1. orthorhombic IrAuCu₄ (space group #47): r2SCAN meta-GGA DOS within ~0.2 eV of E_F 0.685 states/eV per atom
2. monoclinic Ga₄NAs₃ (space group #8), strained +0.75% in shear between [010] and [100]: r2SCAN meta-GGA average distance from each atom to its closest neighbor 2.207 Å, minimum first-shell coordination distance d_min of N 1.969 Å, distance from N to its farthest first-shell neighbor 2.185 Å